Crystal; Method; Remark; Formation energy per atom [eV per atom]; experiment
cubic Laves phase Zn2Zr; BLYP; doubtful: it includes the strain energy of another functional's geometry; -0.3; formation enthalpy -148 kJ/mol (298 K)